First-principles data

Calculations on the reaction MoCpN* → Mo(Cp)* + N* on Mo(110) with harmonic transition-state theory on rev-vdW-DF2 (remark: this method missed its lab check on barriers) yield a log10 of the forward rate constant in s⁻¹ at 200 °C of 2.7, a log10 of the forward rate constant in s⁻¹ at 300 °C of 4.6, a log10 of the forward rate constant in s⁻¹ at 400 °C of 5.8 and a base-10 logarithm of the per-site reverse rate constant in s⁻¹ at 300 °C and unit coverages of 7.3. With harmonic transition-state theory on rev-vdW-DF2, we obtain for the elementary step Si₂H₆* → SiH₃SiH₂* + H* on Cl-covered Rh(111) with 6.0 preadsorbed Cl atoms per nm² (surface cell area 1.01 nm²) (remark: this method missed its lab check on clean surfaces' barriers; it may split as it lands; the saddle has no imaginary mode on a rigid slab; the saddle is mainly another motion than the bond's breaking) a log10 of the forward rate constant in s⁻¹ at 200 °C of 11.4, a log10 of the forward rate constant in s⁻¹ at 300 °C of 11.5 and a log10 of the forward rate constant in s⁻¹ at 400 °C of 11.5. With harmonic transition-state theory on rev-vdW-DF2, we obtain for the reaction CHCHCCH* + O* → CHCCHC* + OH* on the Ru(101̄5) surface (remark: this method missed its lab check on barriers) a common logarithm of the rate constant of the forward reaction in s⁻¹ per site, at 200 °C and unit coverages of 0.1, a common logarithm of the rate constant of the forward reaction in s⁻¹ per site, at 300 °C and unit coverages of 2.4, a common logarithm of the rate constant of the forward reaction in s⁻¹ per site, at 400 °C and unit coverages of 4.0 and a base-10 logarithm of the per-site reverse rate constant in s⁻¹ at 300 °C and unit coverages of 3.9.